First-principles data

When a (101)-oriented surface of tetragonal CaCl2 (d_slab = 10.4 Å) is calculated with vdW-DF, the electron affinity is 2.05 eV.
We ran GGA-PBEsol on a Si dopant on an O site (SiO) in scheelite-type MoBaO4 (1 in every 16 substituted) and found that its substitution energy E_sub is 6.74 eV.
When SnNi [P63/mmc, No. 194] is calculated with HSE, the DOS near EF (about ±0.4 eV) is 0.345 states/eV per atom.
We ran r2SCAN+SOC on a neutral Ir vacancy defect (VIr) (site 2 of 3) in Ir5Ta [Cmmm, No. 65] (36-atom supercell, Ta-rich conditions) (remark: doubtful) and found that its energy of formation is 1.72 eV.
We ran PET-MAD-S 1.6 (machine-learned potential) on a neutral Pt-on-W antisite in Nb6WPt [I4/mmm] (32-atom cell, from the pure elements) and found that its energy of formation is -1.58 eV.
We ran GGA-PBEsol on Si substituting for O in rock-salt CaO [Fm-3m] (1 in 16) and found that its total magnetic moment per cell is 2 μ_B and its maximum local spin moment is 0.841 μ_B.
When K4ThO4 [C2/m] is calculated with r2SCAN+D3(BJ), the electron effective mass is 0.74 m0.
When a Ti dopant on a Ca site (TiCa) in Ni3PtCa2 [R-3m, No. 166] (1 in every 8 substituted) is calculated with r²SCAN, the cell parameter a is 5.020 Å, the c-axis length is 12.84 Å, the average distance from the dopant site to its 16 nearest neighbors is 2.955 Å and the relative variation of the volume per atom is -2.158 %.